{"compound": "3-fold coordinated fluorine atom in a 4 nm HfO2 dielectric (1 nm SiO2 underlayer, +0.2 V dipole)", "method": "HSE06 trap levels in a multiphonon trap-assisted tunnelling and Tsu-Esaki device model", "log10 of the gate leakage current density in A/cm²": -4.29}